Simulation summary

With r2SCAN, we obtain for Li4WO5 (#79) a density ρ of 5.48 g/cm3, an energy relative to competing phases of 30 meV atom⁻¹ and a cohesive energy Ec of 5.21 eV/atom.
With r2SCAN, we obtain for Dy2Ni2Zn (Cmmm) a density ρ of 9.02 g/cm3, an energy relative to competing phases of 31 meV atom⁻¹ and a DOS at the Fermi level of 0.64 per eV per atom.
Calculations on CuGe64 (R-3m) with PBEsol yield a density ρ of 5.29 g/cm3, an energy relative to competing phases of 28 meV atom⁻¹ and a DOS at the Fermi level of 0.10 per eV per atom.
With r2SCAN, we obtain for LiMg3(PO4)(P2O7) (Pnma) a density ρ of 2.92 g/cm3, an energy relative to competing phases of 0 meV atom⁻¹ and a cohesive energy Ec of 5.45 eV/atom.
With r2SCAN, we obtain for Ta2Pd9Ag (#139) a density ρ of 12.90 g/cm3, an energy relative to competing phases of 22 meV atom⁻¹, a cohesive energy Ec of 5.01 eV/atom and a DOS at the Fermi level of 0.32 per eV per atom.
Calculations on CdIBr (R3m) with r²SCAN+rVV10 yield a density ρ of 5.47 g/cm3, an energy relative to competing phases of 16 meV atom⁻¹ and a cohesive energy Ec of 2.29 eV/atom.
Calculations on Bi3AsTe6 (#160) with r²SCAN+D4 yield a density ρ of 7.26 g/cm3 and an energy relative to competing phases of 22 meV atom⁻¹.
As measured, TaS2 (hexagonal, P63/mmc) has a density of 6.86 g/cm³. Calculations on 3R-tantalum disulphide (#160) with optB86b-vdW yield a density ρ of 7.01 g/cm3, an energy relative to competing phases of -5 meV atom⁻¹ and a DOS at the Fermi level of 0.79 per eV per atom.